zinc-blende ZnS (F-43m); r2SCAN+D4; calculated energy gap: 2.75 eV [measured: band gap = 3.68 eV (zinc blende, direct, bulk)]
2H-WS2 (P63/mmc), at 6 GPa; HSE06+D3(BJ); calculated energy gap: 1.21 eV [measured: WS2 (layer-type, P63/mmc) at ambient pressure: band gap = 1.35 eV]
BaCaAs2 (P-6m2), +2% uniaxial strain along [1-100], other dimensions held; HSEsol+SOC; calculated energy gap: 0.43 eV
hexagonal La2O3 (P-3m1); AM05; calculated energy gap: 3.85 eV [measured: band gap = 6.0 eV]
cubic Ge1 Mo6 Si1 (Pm-3); HSE03; calculated energy gap: 0.00 eV
tetragonal Eu1 In1 Zn3 (I4mm); HSE06; calculated energy gap: 0.00 eV
trigonal Be5 Mg1 S2 Te4 (P3m1), -1.5% uniaxial strain along [0001]; TPSSh; calculated energy gap: 1.44 eV
HfSe2 (Pca21); HSE06; calculated energy gap: 1.52 eV [measured: HfSe2 (P-3m1): band gap = 1.1 eV]
Cd3HgSeS2Te (Cm); HSE06; calculated energy gap: 0.93 eV
monoclinic Lu1 O3 Sc1 (P21/m); RS-DDH; calculated energy gap: 6.28 eV
tetragonal Rh2 Ru1 Zn1 (I-4m2); HISS; calculated energy gap: 0.00 eV
orthorhombic Se5 Sn1 Zn4 (Imm2), +1% biaxial strain in the (001) plane; HSE06; calculated energy gap: 1.43 eV